Calculated properties

r2SCAN gives intermetallic Fe4NiPt5 [No. 123] a mean Fe Bader volume of 10.0 Å^3, a mean Ni Bader volume of 10.2 Å^3 and a mean Pt Bader volume of 17.4 Å^3. r2SCAN predicts that barium bismuth oxide (Ba8Bi4O17) [No. 8] has a mean Ba Bader volume of 24.7 Å^3, a mean Bi Bader volume of 14.5 Å^3 and a mean O Bader volume of 15.7 Å^3. r2SCAN gives intermetallic In5Al [No. 123] a mean In Bader volume of 25.7 Å^3 and a mean Al Bader volume of 19.2 Å^3. r2SCAN gives SrCuO2(O2) [P-1] a mean Sr Bader volume of 17.4 Å^3, a mean Cu Bader volume of 9.9 Å^3 and a mean O Bader volume of 13.0 Å^3. r2SCAN gives intermetallic Ta2Nb6V [No. 2] a mean Ta Bader volume of 18.8 Å^3, a mean Nb Bader volume of 17.8 Å^3 and a mean V Bader volume of 14.4 Å^3. r2SCAN predicts that intermetallic YIr2Al4 [No. 62] has a mean Y Bader volume of 14.8 Å^3, a mean Ir Bader volume of 35.4 Å^3 and a mean Al Bader volume of 8.5 Å^3. r2SCAN gives potassium protactinium nitride (KPaN2) [No. 166] a mean K Bader volume of 20.1 Å^3, a mean Pa Bader volume of 17.6 Å^3 and a mean N Bader volume of 16.9 Å^3. r2SCAN gives monoclinic Y2O3 [No. 12] a mean Y Bader volume of 12.5 Å^3 and a mean O Bader volume of 14.6 Å^3. r²SCAN+rVV10 predicts that barium aluminum selenide (Ba2AlSe4) [No. 11] has a mean Ba Bader volume of 26.9 Å^3, a mean Al Bader volume of 6.2 Å^3 and a mean Se Bader volume of 36.9 Å^3. r2SCAN gives intermetallic Sr2RhAg [No. 38] a mean Sr Bader volume of 21.7 Å^3, a mean Rh Bader volume of 36.2 Å^3 and a mean Ag Bader volume of 33.0 Å^3. r2SCAN gives intermetallic La5Rh4 [No. 62] a mean La Bader volume of 22.9 Å^3 and a mean Rh Bader volume of 27.3 Å^3. r2SCAN predicts that Na2NiS2 [Cmc21] has a mean Na Bader volume of 9.4 Å^3, a mean Ni Bader volume of 15.4 Å^3 and a mean S Bader volume of 29.3 Å^3. r2SCAN gives Co3Ru [I4/mmm] a mean Co Bader volume of 10.8 Å^3 and a mean Ru Bader volume of 15.1 Å^3. r²SCAN+rVV10 predicts that C17H11MnN5S2 [No. 15] has a mean Mn Bader volume of 11.9 Å^3, a mean C Bader volume of 10.7 Å^3, a mean N Bader volume of 16.2 Å^3, a mean H Bader volume of 6.4 Å^3 and a mean S Bader volume of 33.1 Å^3. r²SCAN+rVV10 predicts that AuSnGeAs [R3m] has a mean Au Bader volume of 28.6 Å^3, a mean Sn Bader volume of 25.1 Å^3, a mean Ge Bader volume of 19.8 Å^3 and a mean As Bader volume of 27.4 Å^3. r²SCAN+rVV10 predicts that NaSr2BiS4 [Imma] has a mean Na Bader volume of 9.2 Å^3, a mean Sr Bader volume of 18.5 Å^3, a mean Bi Bader volume of 22.3 Å^3 and a mean S Bader volume of 33.1 Å^3. r²SCAN+rVV10 predicts that sodium silver calcium bromide (NaAgCaBr4) [No. 74] has a mean Na Bader volume of 9.2 Å^3, a mean Ag Bader volume of 25.1 Å^3, a mean Ca Bader volume of 13.8 Å^3 and a mean Br Bader volume of 39.9 Å^3. r2SCAN gives intermetallic Y2Ir3Cu [No. 166] a mean Y Bader volume of 14.1 Å^3, a mean Ir Bader volume of 21.1 Å^3 and a mean Cu Bader volume of 12.7 Å^3. r2SCAN gives intermetallic MgZnGa2 [No. 123] a mean Mg Bader volume of 6.0 Å^3, a mean Zn Bader volume of 18.6 Å^3 and a mean Ga Bader volume of 21.5 Å^3. r2SCAN predicts that Y8Mg [Fmmm] has a mean Y Bader volume of 31.5 Å^3 and a mean Mg Bader volume of 34.5 Å^3. r2SCAN predicts that intermetallic CaYMg6 [No. 38] has a mean Ca Bader volume of 16.7 Å^3, a mean Y Bader volume of 23.7 Å^3 and a mean Mg Bader volume of 27.8 Å^3. r²SCAN+rVV10 predicts that SrYNiTe3 [C2/m] has a mean Sr Bader volume of 20.3 Å^3, a mean Y Bader volume of 15.9 Å^3, a mean Ni Bader volume of 16.2 Å^3 and a mean Te Bader volume of 40.6 Å^3. r2SCAN gives NbIr3In2 [P4/mmm] a mean Nb Bader volume of 12.4 Å^3, a mean Ir Bader volume of 19.6 Å^3 and a mean In Bader volume of 14.0 Å^3. r²SCAN+rVV10 predicts that barium uranium telluride (BaUTe4) [No. 12] has a mean Ba Bader volume of 27.9 Å^3, a mean U Bader volume of 22.6 Å^3 and a mean Te Bader volume of 39.2 Å^3. r2SCAN gives Rh2Ga9 [Pc] a mean Rh Bader volume of 18.5 Å^3 and a mean Ga Bader volume of 15.8 Å^3. r²SCAN+rVV10 predicts that C14H10N2O [P-1] has a mean C Bader volume of 10.4 Å^3, a mean H Bader volume of 5.9 Å^3, a mean O Bader volume of 17.3 Å^3 and a mean N Bader volume of 15.1 Å^3. r²SCAN+rVV10 gives PuSI [No. 59] a mean Pu Bader volume of 21.6 Å^3, a mean S Bader volume of 31.8 Å^3 and a mean I Bader volume of 53.5 Å^3. r2SCAN gives UAs2 [P4/nmm] a mean U Bader volume of 19.9 Å^3 and a mean As Bader volume of 22.9 Å^3. r2SCAN gives intermetallic Sr2Pd3Sn5 [No. 72] a mean Sr Bader volume of 19.8 Å^3, a mean Pd Bader volume of 24.0 Å^3 and a mean Sn Bader volume of 26.1 Å^3. r2SCAN gives intermetallic WCo2Ni [No. 139] a mean W Bader volume of 13.8 Å^3, a mean Co Bader volume of 11.0 Å^3 and a mean Ni Bader volume of 11.0 Å^3. r2SCAN gives intermetallic CaY3Ir [No. 11] a mean Ca Bader volume of 20.8 Å^3, a mean Y Bader volume of 30.3 Å^3 and a mean Ir Bader volume of 40.8 Å^3. r2SCAN gives calcium manganese sulfide (Ca2MnS3) [No. 62] a mean Ca Bader volume of 13.7 Å^3, a mean Mn Bader volume of 12.7 Å^3 and a mean S Bader volume of 29.9 Å^3.